DFT results

Calculations on MgTaPtAu [P4mm] with DFT (r2SCAN) yield a cell volume per atom of 16.6 Å³/atom.
Calculations on Sn3Si2GeN8 [Cm] (at 5 GPa) with PET-OMAD-S (machine-learned potential) yield a cell volume per atom of 10.8 Å³/atom.
Calculations on AgBiTe2 [R-3m, rhombohedral] (R-3m symmetry prior to optimization) with vdW-DF-cx yield an electronic density of states near the Fermi level (within about 0.4 eV) of 0.223 states/eV per atom.
With HSE06+BSE, we obtain for K2GeCl6 [I4/m, tetragonal] a ground-state direct-exciton binding energy of 1.352 eV.
Calculations on Nb2TaSiGe5 [C2] (-2.4% biaxial strain in the (001) plane) with DFT (r2SCAN) yield an electronic density of states near the Fermi level (within about 0.2 eV) of 0.376 states/eV per atom, a total energy per atom referenced to zero strain of 22.02 meV/atom and an average in-plane stress (σxx + σyy)/2 (tensile > 0) of -9.795 GPa.
With DFT (PBEsol), we obtain for MnRu2PtNi4 [P4/mmm, tetragonal] (same cell size and shape as MnCo2PtNi4) a total magnetic moment per atom of 0.20 μB per atom.
Calculations on In3GaSb4 [I-42m, tetragonal] with DFT (PBEsol) yield a cell volume per atom of 33.0 Å³/atom.
With HSE03, we obtain for NaCaLaBr6 [P3, trigonal] a computed bandgap energy of 4.84 eV.